Crystal & System & Method & Remark & ¹²¹Sb nuclear quadrupole coupling constant [MHz] & Site spin magnetisation (Voronoi-cell integration) [electrons] \\
\hline
Si (silicon) & complex formed by S at a substitutional site and Sb at a substitutional site (SSi–SbSi), charge 0, spin 1/2, about C3v symmetry, nucleus: Sb with 3 Si at 2.54 Å, part of the defect, 3.87 Å from the atom with the most spin & DD-PBE0 on HSE06 geometries & the cell is far too small for this state & 219 & 0.008 \\